Simulation summary

Task: estimate the r2SCAN meta-GGA result for Li4Pd3 [I4/mmm].
Answer: states at the Fermi level 0.22 per eV per atom

Task: estimate the r2SCAN+rVV10 result for Ba2Au3SnSb4 [P-4m2].
Answer: states at the Fermi level 0.26 per eV per atom